Calculations on Ti₂TaMoNi₂ [P4mm, #99] with DFT (PBEsol) yield a bulk modulus of 184 GPa. Calculations on InAl₄N₂P₃ [R3m, #160] with DFT (PBEsol) yield a volume of 17.2 Å³/atom. With optB88-vdW, we obtain for CsSnI₂Br [Pmmm, #47] (remark: without LO-TO splitting) a top optical phonon of 111 cm-1. Calculations on LiNO3 [R-3c] (+1.5% uniaxial strain along [1-100]) with WC yield a calculated band gap of 3.07 eV. With HISS, we obtain for lithium hexafluorogermanate [P321, #150] a mean electron mass of 0.79 m_e. Calculations on ScSiS₃ [P3̄1m, #162] with rVV10 yield an elastic constant C33 of 37.88 GPa, an elastic constant C44 of 6.70 GPa and a Poisson's ratio (Hill average) of 0.267. Calculations on Hf₂FeSi [Pmmn, #59] with DFT (PBEsol) yield a calculated band gap of 0.00 eV. Calculations on CaGe₂S₃ [P3̄m1, #164] with SevenNet-0 (machine-learned potential) yield a volume of 21.1 Å³/atom. With PET-OMAD-S (machine-learned potential), we obtain for Cd₂Hg₂ZnSe₅ [I4̄m2, #119] an elastic constant C44 of 23.77 GPa, a Poisson's ratio (Hill average) of 0.361, a longitudinal speed of sound in a polycrystal of 3.352 km/s, a transverse speed of sound in a polycrystal of 1.565 km/s and an elastic Debye temperature of 174.5 K. With DFT-LDA, we obtain for ScHfPt₄Si₂ [Amm2, #38] a calculated band gap of 0.00 eV. Calculations on Fe₁₂Al₃Ga [Imm2, #44] (spin polarisation off) with HLE17 yield a density of states within about 0.4 eV of the Fermi level of 2.061 states/eV per atom. With DFT (PBEsol), we obtain for Cu2Se3 [Immm] a calculated band gap of 0.00 eV.